[PBE0-D3(BJ)/SMD//B3LYP-D4] aqueous-phase Ge–O bond scission by HF + H3O⁺ in the GeO2 model cluster Ge(OH)3-OGeH3, reactants plus 3 explicit H2O, preformed etchant complex conc. 1 M, associative mechanism (remark: this method missed its lab check): largest free energy barrier at 25 °C measured from the reactants or any preceding minimum = 38.8 kJ/mol, lg(k/s⁻¹) per bond from Eyring theory at 25 °C and c(preassociated etchant) = 1 mol/L = 6.0
[ωB97X-D3(BJ)] gaseous Mo(acac)2⁺, quartet, cation of: bis(acetylacetonato)molybdenum: zero-point energy = 6.185 eV
[r2SCAN meta-GGA] indium gallium oxide (amorphous, 1 In per 1 Ga), O atom (bonded to 3 In and 1 Ga; to 2 In and 1 Ga without the defect; 2.95 Å from the defect) at interstitial H (charge -1; as a hydroxyl; nearest metals Ga at 2.5 Å, Ga at 2.5 Å, Ga at 2.5 Å, In at 2.5 Å and Ga at 3.1 Å) (remark: such values missed their lab check; a learned potential made the glass; metals trap two of the electrons, and in HSE06 such forms are almost never as stable as charge +1; includes a lasting rearrangement of the glass): ¹⁷O quadrupolar coupling constant C_Q = 3.69 MHz, η_Q = 0.39
[r2SCAN ΔSCF on r2SCAN+rVV10 geometries] amorphous Al2O3 bearing 7.2 OH groups per square nanometer, Si atom (in I3Si; bonded to 3 I, and to O of the surface) of reacted SiI4 (split into I3Si (on O) and I (with no bond to the surface)), adsorbate coverage of 0.90 per nm² (remark: its lab check passed, but had no case like this; one small patch, and a learned potential made the glass; the surface is metastable, as it has a lower form; other products may be lower): Si 2p3/2 core ionization energy (relative to the vacuum level of the surface with no adsorbate, calibrated using one experimental peak) = 107.83 eV
[r2SCAN meta-GGA] amorphous phase of In-Ga-Zn-O with 2:2:1 cation stoichiometry, O atom (bonded to 3 In; to 3 In and 1 Zn without the defect; 3.21 Å from the defect) at interstitial H (charge +1; as a hydroxyl; nearest metals Zn at 2.5 Å, Zn at 2.7 Å, Ga at 2.8 Å, In at 2.8 Å and In at 2.9 Å) (remark: not checked against measurements; a learned potential made the glass; without the cell's charged background, about 0.2 eV higher per unit of positive charge; with the core hole its sign may differ): initial-state O 1s binding energy relative to the average for oxygen in the defect-free film = -0.33 eV, change in the atom's initial-state O 1s binding energy on introducing the defect = 0.24 eV
[rev-vdW-DF2] adsorbed Ir(PF3)3 on the Si-terminated (011) facet of IrSi (axes chosen so that b < a < c): minimum adsorbate–surface Ir–Si distance = 2.51 Å, d_min(Ir_ads-Ir_surf) = 2.92 Å, maximum Ir–P bond distance in the adsorbate = 2.23 Å, maximum F–P bond distance in the adsorbate = 1.58 Å
[B3LYP-D4/C-PCM with no outer waters] aqueous-phase [VOF2(H2O)3], spin-1/2, in a distorted octahedral environment: length of the O–H bond to the most positive H atom = 0.972 Å, vibrational zero-point energy = 211.2 kJ/mol, ligancy of V = 6
[r2SCAN meta-GGA] low-density a-InGaZnO4 (ρ = 5.53 g/cm³), H atom (neighbours Zn at 1.66 Å (which has 3 O), Ga at 1.67 Å (3 O); nearest O at 2.80 and 2.83 Å) at an O vacancy holding one H (charge +1; as H on metal; the missing O was bonded to 1 Ga and 2 Zn; nearest metals Ga at 1.7 Å, Zn at 2.0 Å, Ga at 3.0 Å, Zn at 3.1 Å and Ga at 3.7 Å) (remark: such values missed their lab check, which had only other elements; a learned potential made the glass): ²H quadrupole coupling constant C_Q = 0.077 MHz, η_Q = 0.33
[r2SCAN on r2SCAN+rVV10 geometries] (110)-cut slab of B1-MgO (Fm-3m) with 16 cationic layers and vacuum on both sides, clean surface (remark: not checked against measurements): specific surface energy (mean of both faces) = 2.52 J/m2, energy relative to the bulk rock salt (Fm-3m) phase = 243.5 meV per cation, vacuum-level difference ΔE_vac between the two sides (absolute value) = 0.00 eV
[r2SCAN+rVV10] 6-cation-layer CeO2(100) slab (fluorite, Fm-3m) in vacuum, 3 H2O(ads) per side per cell, cell area 29 Å² (remark: not checked against measurements): energy relative to the bulk cubic (fluorite, Fm-3m) phase and free H2O at 0 K = -101.3 meV per cation
[ωB97M-V//ωB97X-D3(BJ)] gaseous Pd(hfac)⁺, cation of: (hexafluoroacetylacetonato)palladium: spin multiplicity of the ground state = 1
[LAK on r2SCAN geometries] indium zinc oxide (amorphous, 1 In per 1 Zn), Zn atom (bonded to 4 O and 1 H; to 4 O without the defect; 1.93 Å from the defect) at an O vacancy holding one H (charge +1; as H on metal; the missing O was bonded to 1 In and 3 Zn; nearest metals Zn at 1.9 Å, In at 1.9 Å, Zn at 2.1 Å, Zn at 2.6 Å and Zn at 3.3 Å) (remark: such values missed their lab check; a learned potential made the glass): C_Q(⁶⁷Zn) = 18.7 MHz
[HSE06 hybrid DFT] adsorbed Al atom (Al_ad) on free-standing monolayer 1T-HfSe2 (remark: a charge is only barely stable): thermodynamically stable charge state with the Fermi level at mid-gap = 1 e, maximum stable charge state = 2 e, minimum stable defect charge q_min = 0.00 e
[HSE06 on r2SCAN+rVV10 geometries] scandium-doped GaN, hexagonal BN-like polymorph with planarity enforced, 33.3% cation-site doping, lattice-matched in plane to wurtzite (0001), biaxially strained by +1%, one SQS supercell (Ga32Sc16N48) (remark: not checked against measurements): valence-band maximum (VBM) position vs. that of the WZ film, with energies lined up at the anions = 0.77 eV, conduction band minimum relative to that of the wurtzite film, aligned at the anions = 0.33 eV
[HSE06 (partly with r2SCAN force constants) + T-matrix and Boltzmann transport] cubic gallium monophosphide, substitutional W on the Ga site, q = +1, 2 unpaired spins, without phonon-carrier scattering (remark: the same calculation in r2SCAN missed its lab check on dopants that give free carriers; the defect's scattering is probably a little low; leaves out scattering by the defect's spin or reorientation; from a small supercell, whose images affect the defect strongly): defect concentration for a 10% reduction in lattice thermal conductivity at 300 K = 1.7e+18 per cm³, defect concentration for a 50% reduction in lattice thermal conductivity at 300 K = 3e+19 per cm³
[r2SCAN meta-GGA] amorphous phase of In-Ga-Zn-O with 3:1:1 cation stoichiometry, O atom (bonded to 4 In; 3.82 Å from the defect) at interstitial H (charge +1; as a hydroxyl; nearest metals In at 2.4 Å, In at 2.5 Å, In at 2.6 Å, Ga at 3.1 Å and In at 3.1 Å) (remark: such values missed their lab check; a learned potential made the glass): ¹⁷O quadrupolar coupling constant C_Q = 2.58 MHz, η_Q = 0.63
[r2SCAN+rVV10] dimerized Si(100)-(2×1) slab with one Si–OH and one Si–H bond per dimer (all Si–OH on the same side of the row), band of the bend of OH bonded to Si (mixed with the motion of the slab's own bonds; 2 modes per cell) at the reacting site before the step O-H* + Hf(NEtMe)4 → O-Hf(NEtMe)3* + HNEtMe, computational cell 1.2 nm² in area: harmonic band position averaged over modes with intensities as weights = 900 cm⁻¹, harmonic band position after H → D exchange = 660 cm⁻¹
[r2SCAN meta-GGA] tetragonal (P42/nmc) ZrO2 with uncompensated O vacancies on 4.69% of the O sites, Zr32O61 periodic cell, no epitaxial constraint, relaxed lattice (remark: the same calculation in r2SCAN+rVV10 missed its lab check): energy relative to the polar o-phase (Pca2_1) = 17.3 meV per formula unit
[DFT-LDA] polar orthorhombic HfO2 (space group Pca2₁), (011) layer strained biaxially by +1%, no domain walls, long axis as 1 and polarization direction as 3, fluorite taken as the nonpolar reference (remark: not checked against measurements): piezoelectric coefficient e33 = -1.50 C/m2, piezoelectric coefficient e31 = -1.61 C/m2, piezoelectric coefficient e32 = -1.47 C/m2, piezoelectric coefficient e15 = -0.26 C/m2, piezoelectric coefficient e24 = 0.67 C/m2
[r2SCAN+rVV10//rev-vdW-DF2] solid Ga(C9H19N2)2Cl (C9H19N2 has SMILES CCC(=NC(C)C)[N-]C(C)C), hypothetical C2/c molecular crystal with 2 formula units in the primitive cell, packing taken from the Al analog (remark: the same calculation in rev-vdW-DF2 missed its lab check on differences between like compounds): static-lattice sublimation energy = 139.0 kJ/mol, ΔH_sub(298 K) estimated as ΔE_static − 2RT = 134.0 kJ/mol
[rev-vdW-DF2] AlCl-covered Co(0001), slab area 0.85 × 10⁻¹⁴ cm² per cell: surface work function at 1.2 adsorbates/nm² = 5.49 eV, q_Bader per adsorbate (average, 1.2 nm⁻²) = 0.82 e, surface work function at 5.9 adsorbates/nm² = 5.25 eV, q_Bader per adsorbate (average, 5.9 nm⁻²) = 0.89 e, surface work function at 7.1 adsorbates/nm² = 5.39 eV, q_Bader per adsorbate (average, 7.1 nm⁻²) = 0.92 e
[transition-state theory on rev-vdW-DF2//r2SCAN+rVV10] bare tungsten(110), reaction MoCl5 → MoCl4* + Cl* at a full inhibitor layer of 1,2,4-triazole (bound by triazole → C2H3N3*; 2.7 per nm²), 10 Pa gas pressure, 1.48 nm² cell (remark: not checked against measurements; an unconfirmed saddle; the inhibitors move aside, over an unknown barrier; with estimated vibrations): log10 of the rate constant of the reverse reaction in s⁻¹ at 400 °C = 10.5, log10 of the reactive sticking coefficient at 400 °C = 0.0
[DFT (PBEsol)] Ti at the (11-21)[1-100] symmetric tilt grain boundary in hcp Ru, 1.19 solute atoms per nm² (remark: the same calculation in r2SCAN missed its lab check): strongest-binding-site segregation energy, relative to the most stable site in bulk Ru (negative if bound) = -0.44 eV
[PBEsol ΔSCF on HSE06 geometries] SiO2/Si(001) (model 2), O atom (bonded to 2 Si at 1.62 to 1.63 Å with an angle of 139°; 3.3 Å from the defect's centre; 1.6 Å into the amorphous SiO2 from the interface) at a Si dangling bond (backed by three Si, a centre of the Pb family) (charge 0; spin moment 1 μB; 1.3 Å into the Si from the interface) in a stack (remark: atoms' shifts narrowly missed their lab check; one small model of the interface): O 1s initial-state shift with respect to the average binding energy in the interior of the amorphous SiO2 without the defect = 0.21 eV, ΔBE(O 1s), final-state component, w.r.t. avg. BE inside defect-free a-SiO2 = -0.90 eV